Crystal, Space group, Theory, E_form [eV per atom]
tetragonal Fe₅IrSi₂, P4̄m2, PBEsol, -0.40
Rb2MgCl2Br2, I4/mmm, SevenNet-l3i5 (machine-learned potential), -1.88
orthorhombic CaAg₂AlSe₄, I222, PET-OMat-S (machine-learned potential), -0.78
C2H6Cd, P21/c, r²SCAN+rVV10, -0.04